Calculated properties

formula & symmetry & case & functional & mean surface energy [J/m²] & mean tensile surface stress averaged over directions [N/m] \\
\hline
Ru$_2$NbAl & Fm$\bar{3}$m & (100)-oriented surface, 2 Ru termination above NbAl and, on the other side, NbAl termination above 2 Ru & r²SCAN & 3.30 & 3.4 \\
LaRh$_2$Ge$_2$ & I4/mmm & (101)-oriented surface, La termination above Rh and, on the other side, Rh termination above Ge & r²SCAN & 1.49 & 1.2 \\
BaPtAuAl5 & Imm2 & (011) surface, ending in Ba over Al and, on the other side, ending in Al over Pt & r²SCAN & 1.22 & 0.6 \\
CrNb2Se4 & C2/m & (40-1) surface, ending in Se over Nb and, on the other side, ending in Se over Cr and Nb & r²SCAN & 0.60 & 0.5 \\
Sr6Ga5N & R-3c & (10-11) surface, ending in Ga over Sr, SrGa (out of Sr2Ga) and Sr and, on the other side, ending in Ga over Sr, Sr (out of Sr2Ga) and Sr & r²SCAN & 0.80 & 0.2 \\
LaTi2Ir2 & I4/mmm & (001) surface, ending in La over Ir and, on the other side, ending in Ir over 2 Ti & r²SCAN & 1.52 & 1.1 \\
Ba3Sr3As2P4 & P-62m & (11-20) surface, ending in half a plane of Sr over 2 Ba and, on the other side, ending in half a plane of Sr over 2 Sr & r2SCAN+rVV10 & 0.87 & 0.5 \\
Fe3Co2Al3 & R3m & (0001) surface, ending in half a plane of Fe over Al, Co and Al and, on the other side, ending in half a plane of Fe over Al, Co and Fe & r²SCAN & 2.16 & 1.5 \\
hexagonal Laves phase MoBe$_2$ & - & (0001)-oriented surface, 3 Be termination above Mo and, on the other side, Mo termination above Be & r²SCAN & 2.97 & 1.9 \\
TiAl3-type TaNi$_3$ & - & (001)-oriented surface, 2 Ni termination above TaNi and, on the other side, TaNi termination above 2 Ni & r²SCAN & 2.79 & 2.9 \\
Cu2V6O15 & P-1 & (001) surface, ending in 2 V over 2 O and, on the other side, ending in Cu over Cu and 2 O & r²SCAN & 0.76 & 0.4 \\
VCr$_2$AlB$_4$ & Pmmm & (010)-oriented surface, VCr$_2$ termination above AlB$_4$ and, on the other side, AlB$_4$ termination above VCr$_2$ & r²SCAN & 3.34 & 0.9 \\